MACE-MPA-0 (machine-learned potential) gives MnPd3Al4 (P4/mmm) a lowest optical phonon at the zone centre (negative if imaginary) of 69.14 cm⁻¹. DFT-PBEsol predicts that Cs2NaMnH6 (P-3m1) has a lowest optical phonon at the zone centre (negative if imaginary) of 46.42 cm⁻¹. DFT-PBEsol predicts that Y5InSe4 (I4/m) has a lowest optical phonon at the zone centre (negative if imaginary) of 68.50 cm⁻¹. DFT-PBEsol predicts that Ag2CuAl2 (Imm2) has a lowest optical phonon at the zone centre (negative if imaginary) of 91.87 cm⁻¹. DFT-PBEsol predicts that SrNiSi (P213) has a lowest optical phonon at the zone centre (negative if imaginary) of 83.10 cm⁻¹. DFT (LDA) gives Rb2LiRhH6 (P-3m1) a lowest optical phonon at the zone centre (negative if imaginary) of 61.78 cm⁻¹. PET-MAD-S 1.6 (machine-learned potential) predicts that Sr3Cu2Sn4 (C2/m) has a lowest optical phonon at the zone centre (negative if imaginary) of 46.57 cm⁻¹. SevenNet-0 (machine-learned potential) gives Mg5Rh6Si (Cmmm) a lowest optical phonon at the zone centre (negative if imaginary) of 84.30 cm⁻¹. MACE-MPA-0 (machine-learned potential) gives Mn2Rh3Sb (P-3m1) a lowest optical phonon at the zone centre (negative if imaginary) of 96.14 cm⁻¹. PET-OMat-S (machine-learned potential) gives Mg2Y3Au2AgIn (Amm2) (remark: doubtful: it relaxed to a cell whose proportions differ from the given one's by over 8%) a lowest optical phonon at the zone centre (negative if imaginary) of 66.18 cm⁻¹. MACE-MPA-0 (machine-learned potential) predicts that Zr4CoAg (P4/mcc) has a lowest optical phonon at the zone centre (negative if imaginary) of 65.68 cm⁻¹. PET-OMat-S (machine-learned potential) predicts that TaNb6Ru7 (C2/m) has a lowest optical phonon at the zone centre (negative if imaginary) of 43.27 cm⁻¹. DFT-PBEsol gives CrAsSe (P213) a lowest optical phonon at the zone centre (negative if imaginary) of 95.23 cm⁻¹. PET-MAD-S 1.6 (machine-learned potential) gives Fr2RbLuF6 (Fm-3m) a lowest optical phonon at the zone centre (negative if imaginary) of 33.77 cm⁻¹. SevenNet-l3i5 (machine-learned potential) gives Mg4NiCu2 (R-3m) a lowest optical phonon at the zone centre (negative if imaginary) of 81.56 cm⁻¹. DFT-PBEsol predicts that BaCoRhGe2 (I-4m2) has a lowest optical phonon at the zone centre (negative if imaginary) of 101.9 cm⁻¹. DFT-PBEsol predicts that NbRhNi2 (Pmmn) has a lowest optical phonon at the zone centre (negative if imaginary) of 136.5 cm⁻¹. DFT-PBEsol predicts that InGaSb2 (Pmc2_1) has a lowest optical phonon at the zone centre (negative if imaginary) of 29.84 cm⁻¹. PET-OMat-S (machine-learned potential) predicts that SrInP (P4/nmm) has a lowest optical phonon at the zone centre (negative if imaginary) of 54.58 cm⁻¹. PET-OMAD-S (machine-learned potential) predicts that Ti3Rh4Au (R-3m) has a lowest optical phonon at the zone centre (negative if imaginary) of 83.45 cm⁻¹. PET-OMAD-S (machine-learned potential) predicts that BaMgAg (I4/mmm) has a lowest optical phonon at the zone centre (negative if imaginary) of 54.77 cm⁻¹. EAM (force field) predicts that Ti4CoAg (P4/mmm) has a lowest optical phonon at the zone centre (negative if imaginary) of 77.70 cm⁻¹. DFT-PBEsol predicts that Sr2Pt2Sn (C2/c) has a lowest optical phonon at the zone centre (negative if imaginary) of 60.31 cm⁻¹. PET-MAD-S 1.6 (machine-learned potential) predicts that MgLaZn2In (I-4m2) has a lowest optical phonon at the zone centre (negative if imaginary) of 78.18 cm⁻¹.